Relaxed structures from a DFT study of interstitial Cl in GaAl7N8 (Cm)

They can include metastable forms and reference structures, such as a clean host or a free molecule. Learned potentials proposed many of the starting structures, and made any amorphous part.

A periodic cell (Al28ClGa4N32, charge -3), relaxed in r2SCAN with forces of up to 0.25 eV/Å left:
65
Lattice="-5.0094 -6.2314 -5.3961 5.0094 -6.2314 5.3961 -5.0098 -6.2314 5.3975" pbc="T T T"
Ga -5.013 -6.251 -5.35
Al -4.986 -7.84 -2.745
N -4.439 -6.244 -2.009
N -4.408 -9.415 -1.867
Al -2.47 -9.389 -1.793
Al -2.516 -6.276 -1.796
Ga -0.268 -6.51 -0.194
Al -4.668 -6.332 -0.054
Al -5.018 -12.428 0.046
Ga -5.008 -9.384 -0.002
N -1.94 -9.353 0.036
Al -0.018 -9.186 0.034
N -2.834 -6.214 0.001
Al -0.208 -3.242 0.02
N -2.144 -2.947 -0.03
N -6.92 -12.457 0.061
N -1.949 -12.423 0.061
N -6.932 -9.327 0.063
N -0.722 -4.875 0.802
Al -7.513 -10.882 0.931
N -4.389 -10.931 0.941
Al -2.504 -10.876 0.946
N 0.616 -10.827 0.874
Al -2.544 -7.782 0.895
Al -2.523 -4.652 0.928
N 0.585 -1.694 0.865
N -4.433 -7.914 1.033
N 0.795 -7.798 1.013
Al -0.205 -4.721 2.62
N -6.961 -14.07 2.66
N -1.853 -14.026 2.725
N -6.864 -10.906 2.732
Al -4.941 -10.903 2.74
Al 0.026 -10.876 2.652
N -1.845 -10.837 2.705
N -1.864 -7.755 2.688
Al 0.048 -7.744 2.685
Al -4.993 -7.819 2.772
Al -5.044 -13.911 2.863
N -2.135 -4.632 2.898
N -4.159 -12.369 3.514
N 0.661 -9.329 3.498
Al -2.324 -12.418 3.649
Al -2.463 -9.322 3.629
Al 2.518 -9.308 3.56
N -4.344 -6.299 3.634
N 0.582 -6.19 3.628
Al 2.538 -6.181 3.636
N -4.372 -15.464 3.683
Al -2.521 -15.492 3.695
N -4.403 -9.363 3.681
Al -2.491 -6.258 3.667
N -1.698 -9.228 5.316
N -1.559 -12.516 5.372
Ga 0.218 -9.149 5.354
Al -2.365 -13.937 6.327
Al -2.5 -7.846 6.278
Al -1.436 -10.867 6.351
Cl -3.473 -10.84 6.422
N 0.459 -10.785 6.426
Al 2.467 -7.699 6.379
N 0.608 -7.639 6.433
N -1.857 -13.966 8.151
N -1.628 -10.913 8.309
Al 0.228 -10.861 8.312

A periodic cell (Al28ClGa4N32, charge -2, atomic moments summing to 0.6 μB), relaxed in r2SCAN with forces of up to 0.30 eV/Å left:
65
Lattice="-5.0094 -6.2314 -5.3961 5.0094 -6.2314 5.3961 -5.0098 -6.2314 5.3975" pbc="T T T"
Ga -5.012 -6.26 -5.349
Al -5.003 -7.834 -2.732
N -4.443 -6.234 -1.99
N -4.4 -9.401 -1.857
Al -2.561 -6.247 -1.858
Al -2.454 -9.378 -1.787
Ga -0.224 -6.405 -0.11
Al -4.631 -6.34 -0.058
Al -5.015 -12.423 0.037
N -1.946 -12.416 0.048
Ga -5.017 -9.374 0.004
N -1.913 -9.339 0.043
Al 0 -9.245 0.04
N -2.686 -6.267 -0.033
Al -0.208 -3.209 0.021
N -2.148 -2.944 -0.048
N -6.915 -12.462 0.069
N -6.947 -9.322 0.064
N -0.716 -4.816 0.84
Al -7.513 -10.885 0.924
N -4.388 -10.926 0.947
Al -2.503 -10.874 0.94
N 0.615 -10.844 0.888
Al -2.558 -7.819 0.936
Al -2.515 -4.648 0.926
N 0.596 -1.69 0.888
N -4.424 -7.898 1.033
N 0.733 -7.784 0.977
N -6.927 -14.04 2.69
N -1.875 -14.017 2.721
N -6.876 -10.898 2.723
Al -4.962 -10.895 2.738
N -1.882 -10.855 2.716
Al -0.002 -10.877 2.659
N -1.871 -7.763 2.706
Al 0.033 -7.741 2.689
Al -0.204 -4.703 2.65
Al -5.019 -13.946 2.794
Al -5.007 -7.814 2.771
N -2.149 -4.638 2.904
N 0.652 -9.328 3.48
Al 2.51 -9.3 3.545
N -4.254 -12.4 3.56
N -4.348 -6.307 3.639
N 0.582 -6.185 3.621
Al 2.541 -6.167 3.621
N -4.38 -15.461 3.681
Al -2.525 -15.494 3.691
Al -2.367 -12.428 3.662
N -4.414 -9.364 3.683
Al -2.472 -9.327 3.651
Al -2.496 -6.264 3.679
N -1.687 -9.238 5.338
Ga 0.229 -9.164 5.339
N -1.55 -12.533 5.356
Al -2.387 -13.929 6.314
Al -1.421 -10.89 6.341
Al -2.484 -7.847 6.294
Cl -3.458 -10.885 6.41
N 0.498 -10.835 6.394
Al 2.477 -7.695 6.358
N 0.619 -7.644 6.408
N -1.876 -13.959 8.13
N -1.61 -10.896 8.295
Al 0.248 -10.873 8.304

A periodic cell (Al28ClGa4N32, charge -2, atomic moments summing to 0.6 μB), relaxed in r2SCAN with forces of up to 0.16 eV/Å left:
65
Lattice="-5.0094 -6.2314 -5.3961 5.0094 -6.2314 5.3961 -5.0098 -6.2314 5.3975" pbc="T T T"
Al -4.733 -7.951 -2.824
Al -7.464 -9.29 -1.86
N -4.479 -6.245 -1.934
N -4.337 -9.47 -1.817
Al -2.484 -9.434 -1.813
Al -2.485 -6.245 -1.839
N -6.915 -9.335 -0.076
Ga -4.989 -9.425 -0.005
N -1.861 -9.349 -0.024
N -2.638 -6.244 0.048
N -1.861 -3.14 -0.023
Al -4.601 -6.245 0.138
Ga -0.207 -6.244 0.221
Al -7.502 -10.885 0.772
N 0.663 -10.877 0.754
N 0.662 -1.611 0.754
Al -2.444 -10.914 0.937
N 0.76 -7.873 0.911
Al -2.528 -7.848 0.928
Al -2.529 -4.641 0.929
N 0.759 -4.616 0.912
N -4.379 -10.989 0.992
N -4.393 -7.936 0.986
N -7.139 -14.172 2.564
N -1.589 -14.152 2.595
N -7.138 -10.781 2.564
N -1.588 -10.8 2.595
Al 0.277 -10.771 2.572
Al 0.019 -7.75 2.643
Al 0.019 -4.739 2.645
Al -5.196 -13.978 2.744
Al -5.194 -10.974 2.745
Al -4.977 -7.847 2.717
N -1.887 -7.824 2.703
N -1.888 -4.666 2.704
Al -2.454 -9.431 3.536
N -4.349 -6.245 3.507
N -4.399 -15.511 3.562
Cl -3.428 -12.476 3.573
Al -1.387 -12.476 3.57
N -4.398 -9.441 3.563
N 0.674 -9.251 3.578
Al 2.526 -9.288 3.583
Al -2.457 -6.245 3.551
N 0.632 -6.245 3.608
Al 2.526 -6.246 3.584
N -5.695 -12.476 3.752
Al -4.956 -15.54 5.35
N -1.905 -9.387 5.321
Ga -5.009 -6.243 5.336
Al -4.956 -9.412 5.351
Ga 0.021 -9.297 5.389
N -1.854 -6.245 5.353
Al 0.054 -6.245 5.407
N 3.065 -6.245 5.39
N -1.517 -12.476 5.495
Al -2.493 -7.837 6.168
Al -2.353 -13.991 6.262
Al -2.353 -10.962 6.262
Al 2.565 -7.806 6.333
N 0.616 -10.785 6.382
N 0.63 -7.734 6.388
N -1.845 -14.002 8.107
N -1.846 -10.951 8.108
Al 0.032 -10.874 8.113

A periodic cell (Al28ClGa4N32, charge -2, atomic moments summing to 0.6 μB), relaxed in r2SCAN with forces of up to 0.33 eV/Å left:
65
Lattice="-5.0094 -6.2314 -5.3961 5.0094 -6.2314 5.3961 -5.0098 -6.2314 5.3975" pbc="T T T"
Al -4.843 -7.906 -2.775
N -4.53 -6.225 -1.896
N -4.42 -9.428 -1.783
Al -2.562 -9.418 -1.797
Al -2.49 -6.25 -1.826
Al -5.011 -12.458 0.044
N -1.998 -12.452 0.014
Ga -5.031 -9.395 0.042
N -6.956 -9.325 -0.032
N -1.911 -9.324 -0.019
N -1.925 -3.104 0.029
Al -0.017 -3.143 -0.006
N -2.651 -6.215 0.056
Al -4.632 -6.232 0.157
Ga -0.259 -6.247 0.246
Al -7.538 -10.877 0.809
N 0.635 -10.858 0.775
N 0.578 -1.581 0.811
Al -2.484 -10.884 0.944
N 0.719 -7.866 0.944
N -4.419 -10.971 1.023
N -4.41 -7.911 1.02
Al -2.553 -7.824 0.956
Al -2.579 -4.616 0.96
N 0.669 -4.572 0.98
N -7.201 -14.174 2.574
N -7.167 -10.782 2.611
N -1.598 -10.762 2.567
Al 0.25 -10.756 2.592
N -1.74 -14.051 2.676
Al -5.281 -14.023 2.737
Al -5.034 -7.804 2.74
N -1.937 -7.805 2.739
Al -0.03 -7.737 2.676
Al -0.047 -4.712 2.695
N -1.947 -4.633 2.739
Al -5.222 -10.964 2.778
N -4.402 -6.214 3.539
N -4.447 -15.494 3.59
Al -2.52 -15.498 3.586
Al -1.458 -12.42 3.622
N -4.488 -9.371 3.598
Al -2.523 -9.433 3.553
Al 2.487 -9.274 3.624
N 0.634 -9.235 3.61
Al -2.51 -6.223 3.583
N 0.573 -6.224 3.642
Al 2.467 -6.228 3.608
N -5.672 -12.537 3.733
Cl -3.44 -11.967 3.923
N -1.966 -9.377 5.341
Al -5.006 -15.524 5.378
Ga -0.036 -9.286 5.411
N -1.908 -6.239 5.387
Ga 4.957 -6.216 5.363
N -1.529 -12.492 5.567
Al -2.571 -7.831 6.19
Al -2.397 -13.986 6.307
Al -2.43 -10.958 6.28
N 0.57 -10.77 6.407
Al 2.492 -7.767 6.366
N 0.573 -7.713 6.422
N -1.901 -13.986 8.144
N -1.907 -10.932 8.132
Al -0.025 -10.859 8.135

A periodic cell (Al28ClGa4N32, charge -1), relaxed in r2SCAN with forces of up to 0.18 eV/Å left:
65
Lattice="-5.0094 -6.2314 -5.3961 5.0094 -6.2314 5.3961 -5.0098 -6.2314 5.3975" pbc="T T T"
Al -4.702 -7.946 -2.809
Al -7.457 -9.283 -1.855
N -4.333 -9.463 -1.801
Al -2.484 -9.445 -1.801
N -4.434 -6.245 -1.835
Al -2.456 -6.245 -1.831
N -6.94 -9.311 -0.058
Ga -5 -9.396 -0.003
N -1.865 -9.361 -0.019
Ga -0.212 -6.245 0.024
N -1.865 -3.129 -0.018
Al -4.68 -6.244 0.149
N -2.264 -6.245 0.159
Al -7.508 -10.884 0.775
N 0.66 -10.872 0.762
N 0.66 -1.616 0.761
Al -2.437 -10.92 0.942
N 0.638 -7.785 0.9
N 0.638 -4.704 0.899
N -4.379 -10.967 0.969
N -4.355 -7.886 0.966
Al -2.505 -7.877 0.955
Al -2.505 -4.613 0.956
N -7.169 -14.187 2.573
N -1.563 -14.145 2.603
N -7.169 -10.766 2.573
N -1.563 -10.807 2.603
Al 0.308 -10.775 2.588
Al -5.203 -14.013 2.691
Al -5.203 -10.94 2.69
Al -4.983 -7.834 2.706
N -1.869 -7.82 2.719
Al 0.022 -7.779 2.694
N -1.869 -4.67 2.719
Al 0.022 -4.712 2.693
Cl -3.409 -12.477 3.547
Al -2.448 -9.438 3.54
N -4.356 -6.245 3.51
N -4.402 -15.519 3.552
N -5.67 -12.476 3.595
Al -1.381 -12.477 3.577
N -4.402 -9.433 3.551
N 0.676 -9.259 3.596
Al 2.527 -9.277 3.595
Al -2.463 -6.245 3.567
N 0.619 -6.245 3.598
Al 2.518 -6.246 3.586
Al -4.974 -15.544 5.347
Al -4.973 -9.408 5.347
N -1.931 -9.41 5.338
Ga -5.012 -6.243 5.34
Ga 0.009 -9.326 5.395
N -1.854 -6.245 5.365
Al 0.052 -6.245 5.407
N 3.061 -6.244 5.389
N -1.562 -12.476 5.505
Al -2.498 -7.837 6.171
Al -2.421 -13.975 6.266
Al -2.421 -10.978 6.266
Al 2.573 -7.8 6.338
N 0.655 -10.835 6.363
N 0.631 -7.754 6.366
N -1.862 -13.999 8.092
N -1.862 -10.955 8.092
Al 0.026 -10.888 8.103

A periodic cell (Al28ClGa4N32, atomic moments summing to 0.7 μB), relaxed in r2SCAN with forces of up to 0.15 eV/Å left:
65
Lattice="-5.0094 -6.2314 -5.3961 5.0094 -6.2314 5.3961 -5.0098 -6.2314 5.3975" pbc="T T T"
Al -4.739 -7.939 -2.801
N -4.331 -9.447 -1.811
Al -2.481 -9.437 -1.797
Al -7.46 -9.301 -1.848
N -4.451 -6.245 -1.828
Al -2.46 -6.245 -1.831
Ga -4.998 -9.382 -0.011
N -1.865 -9.36 -0.016
N -6.941 -9.322 -0.047
N -1.864 -3.129 -0.015
Al -4.737 -6.245 0.141
N -2.197 -6.245 0.102
Ga -0.199 -6.244 0.099
Al -7.503 -10.895 0.791
N 0.663 -10.873 0.786
N 0.662 -1.615 0.785
Al -2.442 -10.92 0.935
Al -2.504 -7.87 0.943
N 0.639 -7.793 0.899
N 0.639 -4.696 0.899
Al -2.504 -4.62 0.943
N -4.381 -10.958 0.954
N -4.355 -7.862 0.959
N -7.122 -14.142 2.606
N -1.599 -14.128 2.622
N -7.121 -10.811 2.606
N -1.599 -10.824 2.622
Al 0.271 -10.783 2.595
Al -5.192 -14.074 2.656
Al -5.192 -10.878 2.656
Al -4.981 -7.82 2.708
N -1.867 -7.815 2.708
Al 0.026 -7.783 2.699
N -1.867 -4.674 2.708
Al 0.026 -4.708 2.699
Cl -3.492 -12.475 3.463
Al -2.45 -9.421 3.548
N -4.352 -6.245 3.521
N -4.4 -15.533 3.556
N -5.519 -12.476 3.597
Al -1.408 -12.476 3.583
N -4.399 -9.419 3.556
N 0.679 -9.275 3.586
Al 2.53 -9.284 3.6
Al -2.459 -6.245 3.571
N 0.624 -6.245 3.593
Al 2.523 -6.245 3.584
N -1.932 -9.399 5.35
Ga -5.01 -6.243 5.348
Al -4.973 -15.555 5.353
Al -4.973 -9.396 5.353
Ga 0.01 -9.339 5.386
N -1.855 -6.245 5.371
Al 0.052 -6.245 5.398
N 3.062 -6.245 5.391
N -1.616 -12.476 5.477
Al -2.495 -7.826 6.187
Al -2.429 -13.985 6.269
Al -2.429 -10.967 6.269
Al 2.567 -7.801 6.331
N 0.654 -10.859 6.356
N 0.628 -7.763 6.35
N -1.861 -14.007 8.087
N -1.862 -10.945 8.088
Al 0.028 -10.901 8.104

A periodic cell (Al28ClGa4N32, charge -3), relaxed in r2SCAN with forces of up to 0.15 eV/Å left:
65
Lattice="-5.0094 -6.2314 -5.3961 5.0094 -6.2314 5.3961 -5.0098 -6.2314 5.3975" pbc="T T T"
Al -4.745 -7.961 -2.839
N -4.515 -6.245 -2.009
Al -7.469 -9.293 -1.855
N -4.34 -9.482 -1.83
Al -2.487 -9.431 -1.818
Al -2.5 -6.245 -1.844
N -6.885 -9.344 -0.083
Ga -4.967 -9.431 -0.009
N -1.858 -9.336 -0.024
N -2.796 -6.245 -0.024
N -1.858 -3.154 -0.024
Al -4.639 -6.245 0.14
Ga -0.246 -6.244 0.358
N 0.666 -10.876 0.743
N 0.665 -1.612 0.743
Al -7.497 -10.879 0.77
Al -2.448 -10.903 0.934
N 0.838 -7.93 0.921
Al -2.508 -7.791 0.912
Al -2.508 -4.7 0.913
N 0.838 -4.559 0.921
N -4.377 -10.994 1.001
N -4.4 -7.947 1
N -7.129 -14.168 2.559
N -1.6 -14.163 2.59
N -7.129 -10.784 2.56
N -1.6 -10.79 2.589
Al 0.265 -10.76 2.557
Al 0.002 -7.717 2.597
Al 0.002 -4.773 2.597
Al -4.963 -7.855 2.727
N -1.916 -7.828 2.719
N -1.917 -4.661 2.72
Al -5.194 -13.96 2.77
Al -5.194 -10.992 2.771
Al -1.398 -12.476 3.542
Al -2.459 -9.428 3.54
N -4.348 -6.245 3.515
N -4.398 -15.501 3.569
Cl -3.44 -12.477 3.563
N -4.397 -9.451 3.569
Al 2.522 -9.29 3.578
N 0.669 -9.239 3.566
Al -2.46 -6.245 3.56
N 0.64 -6.245 3.617
Al 2.53 -6.245 3.586
N -5.709 -12.476 3.813
N -1.877 -9.376 5.312
Ga -5.007 -6.243 5.339
Al -4.946 -15.526 5.354
Al -4.945 -9.425 5.354
Ga 0.041 -9.292 5.386
N -1.85 -6.245 5.358
Al 0.059 -6.245 5.409
N 3.067 -6.245 5.397
N -1.525 -12.476 5.479
Al -2.488 -7.842 6.166
Al -2.323 -14.008 6.266
Al -2.323 -10.944 6.267
Al 2.561 -7.819 6.33
N 0.61 -10.774 6.397
N 0.632 -7.729 6.396
N -1.827 -14.002 8.121
N -1.827 -10.951 8.121
Al 0.046 -10.865 8.124

A periodic cell (Al28ClGa4N32, charge -1), relaxed in r2SCAN with forces of up to 0.31 eV/Å left:
65
Lattice="-5.0094 -6.2314 -5.3961 5.0094 -6.2314 5.3961 -5.0098 -6.2314 5.3975" pbc="T T T"
Al -4.971 -7.815 -2.741
Al -7.507 -9.364 -1.816
N -4.401 -9.364 -1.839
N -4.412 -6.253 -1.791
Al -2.516 -6.206 -1.759
Al -2.507 -9.364 -1.748
N -6.888 -12.379 -0.037
Al -5.029 -12.387 -0.01
N -6.967 -9.363 -0.009
Ga -5.019 -9.362 -0.002
N -1.899 -9.364 0.045
Al 0.007 -9.364 0.023
Al -5.026 -6.339 -0.011
N -1.975 -6.175 0.039
Ga 0.024 -6.153 0.042
Cl -0.936 -3.155 0.021
Ga 0.026 -0.111 0.042
Al -7.525 -10.899 0.906
N -4.386 -10.918 0.922
Al -2.503 -10.95 0.896
N 0.611 -10.916 0.882
N -4.384 -7.809 0.923
Al -2.503 -7.778 0.897
N 0.611 -7.811 0.881
Al -2.741 -4.673 0.921
N 0.942 -4.776 1.022
N 0.931 -1.501 1.015
Al -0.02 -10.989 2.634
Al -0.017 -7.738 2.634
N -1.914 -14.057 2.652
N -1.877 -11.013 2.655
N -6.921 -10.881 2.721
Al -4.965 -10.87 2.726
Al -4.962 -7.854 2.726
N -1.874 -7.714 2.655
N -1.913 -4.671 2.654
Al 0.04 -4.684 2.656
Al -5.031 -13.996 2.829
N -6.889 -14.019 2.853
Al -2.257 -9.363 3.435
N 0.352 -9.364 3.357
N -4.121 -9.362 3.478
N -4.398 -15.594 3.62
Al -2.495 -12.508 3.59
N -4.383 -12.429 3.608
Al 2.293 -9.362 3.596
N -4.38 -6.296 3.609
Al 2.496 -6.289 3.636
Al -2.493 -6.22 3.59
N 0.6 -6.244 3.608
N -1.875 -12.581 5.357
Al -3.92 -9.369 5.415
N -1.993 -9.364 5.405
Ga 0.007 -9.363 5.397
N 1.841 -9.356 5.396
N 3.037 -6.321 5.435
Al -2.515 -14.059 6.303
Al 2.262 -7.814 6.32
Al -2.202 -11.067 6.406
N 0.314 -11.112 6.434
Al -2.209 -7.664 6.404
N 0.311 -7.612 6.436
N -1.909 -14.077 8.118
Al -0.017 -10.961 8.225
N -1.874 -10.939 8.251

A periodic cell (Al28ClGa4N32, atomic moments summing to 0.7 μB), relaxed in r2SCAN with forces of up to 0.13 eV/Å left:
65
Lattice="-5.0094 -6.2314 -5.3961 5.0094 -6.2314 5.3961 -5.0098 -6.2314 5.3975" pbc="T T T"
Al -4.741 -7.938 -2.802
N -4.333 -9.446 -1.812
Al -2.482 -9.437 -1.797
Al -7.461 -9.3 -1.849
N -4.449 -6.245 -1.829
Al -2.461 -6.245 -1.832
Ga -4.997 -9.383 -0.011
N -1.864 -9.361 -0.017
N -6.94 -9.322 -0.048
N -1.865 -3.128 -0.016
Al -4.726 -6.245 0.14
N -2.199 -6.245 0.101
Ga -0.201 -6.244 0.096
Al -7.505 -10.894 0.79
N 0.661 -10.873 0.785
N 0.66 -1.615 0.784
Al -2.441 -10.921 0.934
Al -2.502 -7.872 0.944
N 0.638 -7.793 0.898
N 0.638 -4.695 0.899
Al -2.502 -4.619 0.944
N -4.378 -10.959 0.955
N -4.353 -7.865 0.959
N -7.123 -14.143 2.605
N -1.603 -14.125 2.621
N -7.123 -10.81 2.605
N -1.603 -10.828 2.621
Al 0.269 -10.784 2.594
Al -5.192 -14.075 2.653
Al -5.192 -10.877 2.653
Al -4.981 -7.82 2.706
N -1.867 -7.815 2.708
Al 0.026 -7.783 2.698
N -1.867 -4.675 2.708
Al 0.026 -4.708 2.699
Cl -3.486 -12.477 3.522
Al -2.451 -9.422 3.547
N -4.354 -6.245 3.521
N -4.4 -15.533 3.555
N -5.521 -12.476 3.583
Al -1.406 -12.476 3.581
N -4.4 -9.42 3.555
N 0.677 -9.276 3.585
Al 2.528 -9.284 3.599
Al -2.461 -6.245 3.571
N 0.622 -6.245 3.594
Al 2.522 -6.246 3.582
N -1.932 -9.399 5.349
Ga -5.011 -6.243 5.347
Al -4.973 -15.555 5.352
Al -4.973 -9.396 5.352
Ga 0.011 -9.339 5.387
N -1.855 -6.245 5.371
Al 0.052 -6.245 5.399
N 3.062 -6.245 5.387
N -1.605 -12.476 5.48
Al -2.497 -7.826 6.185
Al -2.427 -13.984 6.268
Al -2.427 -10.969 6.268
Al 2.568 -7.799 6.33
N 0.657 -10.857 6.356
N 0.631 -7.761 6.351
N -1.862 -14.008 8.087
N -1.863 -10.945 8.088
Al 0.028 -10.901 8.103

A periodic cell (Al56ClGa8N64, charge -1), relaxed in r2SCAN:
129
Lattice="-10.0192 -6.2314 0.0014 10.0192 -6.2314 -0.0014 -0.0004 -6.2314 10.7936" pbc="T T T"
Ga 5.013 -9.319 0.004
Al 4.989 -6.231 0.031
N 8.074 -6.231 0.013
Ga 5.013 -3.144 0.005
N 0.697 -10.862 0.846
Al 2.429 -7.811 0.845
Al 2.429 -4.651 0.845
N 0.696 -1.6 0.846
Al -2.494 -10.91 0.947
Al 2.571 -10.898 0.864
Al -7.449 -7.796 0.865
N -4.408 -7.766 0.924
Al -2.507 -7.801 0.907
N 0.54 -7.823 0.88
Al 7.525 -7.784 0.946
N -4.408 -4.696 0.923
Al -2.507 -4.662 0.907
N 0.54 -4.639 0.881
N 5.612 -7.744 0.967
N 5.612 -4.718 0.967
N -1.642 -10.786 2.619
Al 0.178 -10.769 2.608
N 2.905 -7.94 2.578
N 8.377 -7.909 2.618
N 2.905 -4.523 2.578
Al 0.178 -1.693 2.608
N 3.092 -10.931 2.7
Al 5.012 -10.892 2.703
N -6.928 -7.764 2.701
Al -5.008 -7.802 2.705
N -1.904 -7.795 2.699
Al 0.019 -7.781 2.7
Al 4.801 -7.767 2.709
N -1.904 -4.669 2.699
Al 0.018 -4.682 2.7
Al 4.801 -4.696 2.71
Cl 6.55 -6.231 3.524
Al -1.466 -12.463 3.588
N 0.531 -12.463 3.588
Al 2.505 -12.463 3.587
N -4.432 -9.384 3.573
Al -2.497 -9.388 3.56
Al 2.505 -9.363 3.609
Al -7.514 -9.331 3.611
N 0.644 -9.315 3.612
N 5.588 -9.31 3.572
Al 7.522 -9.308 3.559
N -4.391 -6.232 3.555
Al -2.479 -6.232 3.595
N 0.571 -6.231 3.593
Al 2.519 -6.232 3.583
N 4.324 -6.232 3.62
N 0.644 -3.147 3.612
N 3.031 -12.463 5.393
N -6.897 -9.368 5.403
Al -4.989 -9.386 5.384
N -1.989 -9.374 5.383
Ga -0.042 -9.366 5.404
N 3.123 -9.326 5.402
Al 5.03 -9.308 5.383
N 8.03 -9.321 5.382
Ga 9.977 -9.327 5.402
Ga -5.005 -6.231 5.39
N -1.908 -6.231 5.401
Al 0.028 -6.231 5.4
Ga 4.75 -6.231 5.446
N -1.641 -12.463 5.513
Al 0.198 -12.462 5.549
N 2.776 -6.231 5.571
Al 2.564 -14.054 6.314
Al -2.494 -13.97 6.275
Al -2.495 -10.957 6.275
Al -7.603 -10.872 6.347
N -4.402 -10.919 6.307
Al 2.564 -10.872 6.314
N 5.613 -10.862 6.312
Al 7.516 -10.902 6.292
N -4.407 -7.831 6.313
Al -2.504 -7.793 6.293
N 0.532 -7.793 6.338
Al 2.416 -7.821 6.346
N 5.617 -7.775 6.306
N 0.532 -4.668 6.338
N 0.693 -14.037 6.359
N 0.693 -10.887 6.359
N -1.905 -14.022 8.089
Al -0.006 -14.027 8.101
N 3.128 -14.02 8.102
N -6.921 -10.885 8.109
Al -5.02 -10.904 8.086
N -1.905 -10.904 8.088
Al -0.006 -10.898 8.1
N 3.128 -10.906 8.101
Al 5.022 -10.903 8.103
N 8.092 -10.912 8.102
Al 9.986 -10.903 8.104
Al -4.997 -7.79 8.104
N -1.928 -7.782 8.104
Al -0.034 -7.79 8.105
N 3.099 -7.809 8.108
Al 4.999 -7.79 8.085
N 0.617 -12.463 8.941
N 0.614 -6.231 8.944
Al -2.508 -15.575 8.987
N 0.582 -15.579 8.988
Al 2.492 -15.575 8.979
Al -7.501 -12.463 8.979
N -4.426 -12.463 8.98
Al -2.527 -12.463 8.97
Al 2.519 -12.463 8.984
N 5.594 -12.462 9.014
Al 7.492 -12.463 9.009
N -4.393 -9.352 8.953
Al -2.508 -9.351 8.987
Al 2.491 -9.351 8.979
N 0.581 -9.346 8.987
N 5.627 -9.342 8.952
N 3.067 -15.573 10.747
N 3.066 -9.353 10.746
N -1.929 -15.592 10.782
Al -0.027 -15.583 10.768
Ga -10.007 -12.462 10.787
N -6.879 -12.463 10.773
Al -4.983 -12.463 10.784
N -2.005 -12.463 10.776
Ga -0.059 -12.462 10.767
N 3.073 -12.463 10.784
N -1.929 -9.334 10.782
Al -0.027 -9.342 10.767

A periodic cell (Al28ClGa4N32, atomic moments summing to 0.8 μB), relaxed in r2SCAN:
65
Lattice="-5.0094 -6.2314 -5.3961 5.0094 -6.2314 5.3961 -5.0098 -6.2314 5.3975" pbc="T T T"
Al -4.982 -7.735 -2.674
Al -2.339 -6.215 -1.943
N -4.389 -9.294 -1.809
Al -2.502 -9.342 -1.798
N -4.231 -6.215 -1.849
N -6.915 -12.446 0.026
Al -5.011 -12.446 0.017
N -1.958 -12.446 -0.008
Ga -0.008 -12.446 -0.008
N -1.869 -9.408 -0.033
N -6.976 -9.277 0.022
Ga -4.986 -9.268 0.028
Al -3.975 -6.214 0.017
N -2.018 -6.214 0
N -1.869 -3.021 -0.033
Al -7.51 -10.872 0.89
N -4.398 -10.909 0.897
Al -2.508 -10.9 0.892
N 0.625 -10.88 0.926
N 0.625 -1.55 0.927
N -4.098 -7.868 0.994
Al -2.249 -7.903 0.992
N 0.386 -7.892 0.988
Al -2.25 -4.526 0.992
N 0.385 -4.538 0.987
N -6.9 -14.064 2.664
Al -5.035 -14.063 2.651
N -1.903 -13.979 2.703
N -1.903 -10.913 2.703
Al 0.027 -10.926 2.722
N -6.9 -10.828 2.664
Al -5.035 -10.829 2.65
Al -4.985 -7.772 2.659
N -1.867 -7.788 2.816
Al -0.007 -7.794 2.799
N -1.867 -4.641 2.816
Al -0.007 -4.635 2.799
N -4.601 -12.446 3.429
Al -2.684 -12.446 3.473
N -4.4 -6.215 3.545
N -4.411 -15.564 3.602
Al -2.514 -15.532 3.618
Al -2.514 -9.361 3.619
N 0.62 -9.367 3.587
N -4.411 -9.328 3.602
Al 2.507 -9.319 3.599
Al -2.502 -6.214 3.627
N 0.609 -6.215 3.62
Al 2.506 -6.215 3.587
N -2.952 -12.446 5.291
Al -5.02 -15.635 5.382
Ga -4.984 -12.446 5.388
N -1.967 -9.384 5.419
Ga 0.023 -9.391 5.425
Al -5.02 -9.258 5.381
Cl -0.987 -12.446 5.926
Al -2.708 -14.039 6.324
Al -2.708 -10.854 6.324
Al -2.501 -7.788 6.287
N 0.612 -7.752 6.294
Al 2.501 -7.761 6.288
N 0.91 -10.792 6.391
N -1.936 -14.012 8.08
N -1.935 -10.88 8.08
Al 0.024 -10.889 8.055

A periodic cell (Al28ClGa4N32, charge -1), relaxed in HSE06 with forces of up to 0.11 eV/Å left:
65
Lattice="-5.0094 -6.2314 -5.3961 5.0094 -6.2314 5.3961 -5.0098 -6.2314 5.3975" pbc="T T T"
Al -4.702 -7.948 -2.809
Al -7.457 -9.28 -1.855
N -4.332 -9.462 -1.798
Al -2.481 -9.445 -1.802
N -4.441 -6.245 -1.834
Al -2.457 -6.245 -1.83
N -6.938 -9.309 -0.059
Ga -4.999 -9.396 0.001
N -1.867 -9.364 -0.018
Ga -0.209 -6.245 0.028
N -1.867 -3.125 -0.018
Al -4.685 -6.245 0.15
N -2.253 -6.245 0.157
Al -7.504 -10.883 0.776
N 0.661 -10.873 0.761
N 0.661 -1.617 0.761
Al -2.438 -10.922 0.944
N 0.635 -7.785 0.898
N 0.635 -4.705 0.898
N -4.382 -10.966 0.968
N -4.352 -7.884 0.966
Al -2.5 -7.876 0.956
Al -2.5 -4.613 0.956
N -7.165 -14.185 2.574
N -1.56 -14.147 2.602
N -7.165 -10.767 2.575
N -1.56 -10.806 2.603
Al 0.307 -10.773 2.587
Al -5.204 -14.015 2.692
Al -5.204 -10.938 2.692
Al -4.983 -7.833 2.707
N -1.87 -7.822 2.723
Al 0.023 -7.779 2.693
N -1.87 -4.668 2.722
Al 0.023 -4.711 2.693
Cl -3.413 -12.477 3.528
Al -2.448 -9.441 3.541
N -4.358 -6.245 3.513
N -4.403 -15.521 3.553
N -5.672 -12.476 3.6
Al -1.383 -12.476 3.575
N -4.403 -9.432 3.553
N 0.677 -9.259 3.598
Al 2.528 -9.275 3.594
Al -2.463 -6.245 3.566
N 0.619 -6.245 3.599
Al 2.519 -6.245 3.585
Al -4.976 -15.544 5.348
Al -4.976 -9.409 5.348
N -1.929 -9.412 5.337
Ga -5.011 -6.245 5.34
Ga 0.01 -9.325 5.397
N -1.856 -6.245 5.364
Al 0.05 -6.245 5.409
N 3.062 -6.245 5.389
N -1.564 -12.476 5.501
Al -2.495 -7.838 6.172
Al -2.422 -13.973 6.262
Al -2.422 -10.979 6.262
Al 2.571 -7.799 6.34
N 0.657 -10.837 6.362
N 0.627 -7.755 6.364
N -1.863 -13.997 8.088
N -1.863 -10.955 8.088
Al 0.026 -10.888 8.104
